First-principles data

r2SCAN predicts that TaCr2Mo8 (space group C2/m) has a mean Cr-site bond distance (CN = 8) of 2.671 angstrom. r2SCAN gives monoclinic V10Cr (space group C2/m) a mean Cr-site bond distance (CN = 8) of 2.536 angstrom.